* amorphous InGaZnO4, In atom (neighbours O at 2.11, 2.15, 2.17, 2.17, 2.21 and 2.34 Å; nearest metal Zn at 3.06 Å; 5.49 Å from the defect) at an O vacancy holding one H (charge 0; as H on metal; the missing O was bonded to 1 In and 3 Zn; nearest metals In at 1.6 Å, Zn at 2.2 Å, Zn at 2.3 Å, Zn at 3.0 Å and In at 3.2 Å): HSE06 on r2SCAN geometries (remark: not checked against measurements; a learned potential made the glass; it may ionize in a larger cell; this method's Ga and In couplings were 30 to 70% too small in two measured radicals; the isotropic part lacks core polarization; this form is never the stable one in HSE06) ¹¹⁵In isotropic hyperfine coupling constant 191 MHz, A$_{min}$(¹¹⁵In) (hyperfine principal value of smallest magnitude) 186 MHz, principal value of A(¹¹⁵In) with the second-largest magnitude 187 MHz, strongest principal hyperfine coupling to the indium-115 nucleus 200 MHz
* polar orthorhombic ZrO$_{2}$ (space group Pca2₁), (001) film, biaxial strain ε = -2%, uniform switching, spacer layer becoming polar and polar layer becoming spacer: r2SCAN (remark: the same calculation in r2SCAN+rVV10 missed its lab check; real films switch at far lower fields) intrinsic E$_{c}$ from the steepest slope of the path (forward) 11.7 MV/cm, E$_{c}$ (intrinsic, max. path slope, backward) 11.6 MV/cm
* β-Si$_{3}$N$_{4}$(0001) with 6.0 × 10¹⁴ OH/cm² and 6.0 × 10¹⁴ NH/cm², etch step (*N)SiF3 + HF(g) → *NH + SiF4(g) (HF breaking the last Si-N back bond; once the site has reacted with 2 HF), simulation cell of 1.50 nm²: transition-state theory on HSE06-D3(BJ)//r2SCAN+rVV10 with a ωB97M-V cluster correction (remark: r2SCAN+rVV10 missed its lab check on barriers; a higher saddle may lie on the way; the reference surface relaxed to a lower form; the surface is metastable, as it has a lower form) base-10 logarithm of the reaction rate in s⁻¹ per unoccupied site, starting from the gaseous reactant at 1 Torr and 25 °C -6.6, base-10 logarithm of the reaction rate in s⁻¹ per unoccupied site, starting from the gaseous reactant at 1 Torr and 250 °C -3.0, base-10 logarithm of the reaction rate in s⁻¹ per unoccupied site, starting from the gaseous reactant at 1 Torr and 600 °C -1.1, log₁₀[k(25 °C)/s⁻¹] for reaction from the adsorbed complex -6.2, log₁₀[k(250 °C)/s⁻¹] for reaction from the adsorbed complex 1.5, log₁₀[k(600 °C)/s⁻¹] for reaction from the adsorbed complex 5.6
* Sb_Ge substitutional impurity in free-standing monolayer GeS with a puckered honeycomb lattice: dielectric-dependent range-separated hybrid r2SCAN largest stable q (signed) 1 e, smallest stable q (signed) -1 e